Calculated properties

With rev-vdW-DF2, we obtain for a neutral W vacancy (site 1 of 4) in TaW4S9Te (R3m) (45-atom cell) a density of electronic states g(E) within roughly 0.4 eV on either side of the Fermi level of 0.187 states/eV per atom.
Calculations on Ta₂Mo₄C₃ (#12) with rMS-RPBEl yield a density of electronic states g(E) within roughly 0.4 eV on either side of the Fermi level of 0.432 states/eV per atom.
With DFT-PBEsol, we obtain for a neutral missing oxygen atom (3-fold site) in FeB₂O₄ (#15) (periodic cell with 28 atoms) (remark: not the ground state) a density of electronic states g(E) within roughly 0.4 eV on either side of the Fermi level of 0.134 states/eV per atom, a spin polarization P close to the Fermi level of -95.52 %, a total spin magnetic moment of the cell of 16 μ_B and a largest atomic spin magnetic moment of 3.520 μ_B.
Calculations on a silicon substitutional on carbon (site 4 of 4) in Ti₄Ta₃NbC₈ (#2) (1 in every 16 substituted) with DFT-HSE06 yield a density of electronic states g(E) within roughly 0.4 eV on either side of the Fermi level of 0.257 states/eV per atom.
Calculations on a neutral missing zinc atom (site 2 of 3) in Zn₇Al (#187) (periodic cell with 48 atoms) with DFT-r2SCAN yield a density of electronic states g(E) within roughly 0.4 eV on either side of the Fermi level of 0.203 states/eV per atom.
Calculations on SrLaGa₂ (#2) with DFT-PBEsol yield a density of electronic states g(E) within roughly 0.4 eV on either side of the Fermi level of 0.836 states/eV per atom.
With DFT-HSE06, we obtain for a neutral Se-on-Sn antisite (site 2 of 2) in TiSn2PtSe8 (P2/m) (24-atom cell) a density of electronic states g(E) within roughly 0.4 eV on either side of the Fermi level of 0.058 states/eV per atom.
Calculations on a silver substitutional on nickel in Heusler MgNi₂Sb (1 in every 16 substituted) with DFT (LDA) yield a density of electronic states g(E) within roughly 0.4 eV on either side of the Fermi level of 0.459 states/eV per atom.
With r²SCAN+SOC, we obtain for P substituting for Se in Co3Se4 (I41/amd) (1 in 16) a density of electronic states g(E) within roughly 0.4 eV on either side of the Fermi level of 0.714 states/eV per atom.
Calculations on 2H-NbSe2 (P63/mmc) with r²SCAN+rVV10 yield a density of electronic states g(E) within roughly 0.4 eV on either side of the Fermi level of 0.711 states/eV per atom.
With DFT-HSE06, we obtain for a gallium substitutional on aluminum in Pt₂PdAl (#127) (1 in every 8 substituted) (remark: doubtful: the cells may differ in a second way, such as a distortion that only some of them made, so their differences needn't come from the stated change) a density of electronic states g(E) within roughly 0.4 eV on either side of the Fermi level of 0.403 states/eV per atom.
With r²SCAN+D3(BJ)-ATM, we obtain for a neutral missing platinum atom in TiMo₅PtAl (#25) (periodic cell with 32 atoms) a density of electronic states g(E) within roughly 0.4 eV on either side of the Fermi level of 0.887 states/eV per atom.
Calculations on MoAl₅ (#167) with BEEF-vdW yield a density of electronic states g(E) within roughly 0.4 eV on either side of the Fermi level of 0.265 states/eV per atom.
With BEEF-vdW, we obtain for a cadmium substitutional on gallium (4-fold site) in YAu₂Ga₂ (#67) (1 in every 12 substituted) a density of electronic states g(E) within roughly 0.4 eV on either side of the Fermi level of 0.466 states/eV per atom.
With SOGGA11, we obtain for Cl substituting for O in Cu3BiO4 (Pm-3n) (1 in 16) a density of electronic states g(E) within roughly 0.4 eV on either side of the Fermi level of 0.446 states/eV per atom.
Calculations on neutral antisite zirconium on the palladium sublattice in Zr₂Nb₂Pd (#139) (periodic cell with 25 atoms) with DFT (LDA) yield a density of electronic states g(E) within roughly 0.4 eV on either side of the Fermi level of 1.087 states/eV per atom.